Calculated properties

ordered Cs3OI0.5Cl0.5 (11-20) (P-6m2), 8.1-Å-thick slab | LDA | ionization potential: 2.6 eV
ordered InSe0.5S0.5 (Cm), sheet, 1-layer slab | r²SCAN+rVV10 | ionization potential: 6.4 eV
CuI (P3m1), sheet, layer count 3 | HSE | ionization potential: 5.6 eV [experiment: CuI (F-43m): ionisation energy = 6 eV (photoemission threshold)]
InSbSTe2 (R3m), sheet, 1 layer | PBE+D3 (remark: doubtful) | ionization potential: 5.3 eV
Ga2NAs (P3m1), (11-20) surface, 7.1 Å film | GGA-PBEsol | ionization potential: 5.0 eV
ordered In0.25Ga0.25Al0.5N (11-20) (P3m1), 6.5-Å-thick slab | HSE06@PBE | ionization potential: 6.3 eV
ordered Ge0.5Sn0.5O2 (010) (Cmmm), 9.8-Å-thick slab | HSE06@PBE | ionization potential: 8.5 eV
Si4H, sheet, fluorine replacing the outermost hydrogen | GGA-PBE | ionization potential: 6.7 eV
Si2CGe (I-42d), (110) surface, 8.8 Å film | rev-vdW-DF2 | ionization potential: 5.0 eV
beta-MgCl2, sheet, layer count 2 | r²SCAN | ionization potential: 8.5 eV
rutile GeO2 (001), 8.7-Å-thick slab | r²SCAN+rVV10 | ionization potential: 7.5 eV
In2GaPAs2 (Imm2), (010) surface, 4.2 Å film | GGA-PBEsol | ionization potential: 5.0 eV